A C atom (in C12H33HfN4; bonded to 3 H and N; one of 4 alike) of reacted Hf(NEtMe)4 (turned into C12H33HfN4 (with H from the slab, on O)) on amorphous HfO2 bearing 6.7 OH groups per square nanometer (surface coverage 0.42 nm⁻²) was studied in PBEsol ΔSCF on r2SCAN+rVV10 geometries (remark: not checked against measurements; one small patch, and a learned potential made the glass; other products may be lower), where its core-level C 1s binding-energy shift relative to C bonded to 3 H and N in gaseous Hf(NEtMe)4, a mean over 4 such atoms equals -1.20 eV.
A C atom (in C8H11O2Si; bonded to 3 H and O; one of 2 alike) of the adsorbed product of the step O-H* + SiPh(OMe)3 → O-SiPh(OMe)2* + MeOH on α-cristobalite SiO2(101) with 4.9 single silanols per nm² (coverage 0.61 per nm²) was studied in r2SCAN ΔSCF on r2SCAN+rVV10 geometries (remark: not checked against measurements; the product may have lower forms), where its C 1s binding energy shift with respect to C bonded to 3 H and O in gaseous PhSi(OMe)3 equals 0.06 eV.
A C atom (in C8H17Cu2N2; bonded to 3 H and C; C-C 1.51 Å) of the adsorbed product of the step O-H* + [Cu(iPr-amd)]2 → O-Cu2(iPr-amd)* + HiPr-amd (iPr-amd = N,N'-diisopropylacetamidinato) on hydroxylated α-Al2O3(0001) termination with 15.3 μ-OH/nm² (surface coverage 0.73 nm⁻²) was studied in r2SCAN ΔSCF on r2SCAN+rVV10 geometries (remark: not checked against measurements; the product may have lower forms), where its core-level C 1s binding-energy shift (relative to C bonded to 3 H and C in gaseous [Cu(iPr-amd)]2, C-C 1.53 Å) equals -0.07 eV, its initial-state part of the C 1s shift (relative to C bonded to 3 H and C in gaseous [Cu(iPr-amd)]2, C-C 1.53 Å) equals 0.50 eV and its final-state (screening) part of the C 1s shift (relative to C bonded to 3 H and C in gaseous [Cu(iPr-amd)]2, C-C 1.53 Å) equals -0.57 eV.